Computed values

compound, symmetry, case, theory, remark, result
(10-10) Na3As surface, P6_3/mmc, "terminated by a half-occupied layer of Na, with Na2As beneath, from the bulk band edges", hybrid DFT (HSE06), -, IP 2.95 eV
Zr5ScN6, C2/m, -, DFT (r2SCAN), -, ΔHf -2.00 eV per atom
(110) AgCsF3 surface, I4/mcm, "terminated by a half-occupied layer of Cs, with F beneath, from the bulk band edges", hybrid DFT (HSE06), -, electron affinity χ 3.96 eV
Pr3Rb3P4S16, P-1, -, r²SCAN+rVV10 with HSE06 band edges, -, Fermi-level limit for hole doping measured upward from the top of the valence band 0.55 eV; n-type pinning energy below the conduction band minimum 1.05 eV
(101) InAg2BS4 surface, I-4, "Ag-terminated, with S beneath, from the bulk band edges", DFT (r2SCAN), -, electron affinity χ 4.18 eV
ZnGaInO4, P2/m, "Sn-W pair (Sn_Ga–W_In), chemically ordered alloy", hybrid DFT (HSE06), Sn_Ga–W_In(+4) can rearrange into a lower defect; Sn_Ga–W_In(+4) may not be converged; shallow levels aren't counted, most positive stable net charge 4 e
zinc-blende SiGe, -, "vacancy-F pair (Va_Si–F_i), chemically ordered alloy", hybrid DFT (HSE06), v_Si–F_i(+1) can rearrange into a lower defect; v_Si–F_i(0) can rearrange into a lower defect, E(0/+) - E_VBM 0.31 eV; E_CBM - E(0/+) 0.78 eV
EuNO5H2, P2_1, -, r²SCAN+rVV10, -, magnetic moment 0.00 μB/atom
Sc2WO6, P42/mnm, "(110) surface, ending in O over 2 O, from the bulk band edges", DFT (r2SCAN), -, electron affinity χ 4.63 eV
ceria (CeO2), -, Sc-vacancy pair (Sc_Ce–Va_O), DFT (r2SCAN), -, complex binding energy (> 0 is attractive) for Sc_Ce^{0} + Va_O^{2+} → (Sc_Ce–Va_O)^{2+} 0.68 eV; complex binding energy (> 0 is attractive) for Sc_Ce^{-} + Va_O^{2+} → (Sc_Ce–Va_O)^{+} 0.85 eV
Pt2PdSe6, P-31m, -, r²SCAN+rVV10, -, electron affinity EEA of the free-standing monolayer 4.63 eV; vertical distance between the top and bottom atoms of a layer 2.66 Å; monolayer strain on release from the crystal -1.8 %; bulk layer spacing d 5.04 Å; shortest interlayer contact 3.25 Å
SnPd5Se2, I4/mmm, -, r²SCAN+rVV10, -, ΔHf -0.42 eV per atom
NbTaLi2O6, R3, "vacant O site, Wyckoff position 9b at (0.05, 0.34, 0.78), most favourable chemical potential limit for the defect", r²SCAN with HSE06 band edges, further charges may be stable, formation energy in the +2 charge state with the Fermi level at the valence band maximum -5.48 eV; formation energy in the +1 charge state with the Fermi level at the valence band maximum -1.30 eV; formation energy in the 0 charge state with the Fermi level at the valence band maximum 3.09 eV
BaAl2Ge1.5Si0.5, I4/mmm, random alloy, DFT (r2SCAN), -, mean atomic volume 23.6 A^3/atom
(11-1) C2H8Cl2CuN4 surface, C2/c, "terminated by 3 N, with H2N beneath, from the bulk band edges", hybrid DFT (HSE06), -, electron affinity χ 4.22 eV
ternary skutterudite Rh2Ge3Se3, R-3, "(01-12) surface, ending in Se over Ge", DFT (r2SCAN), -, vacuum work function 4.77 eV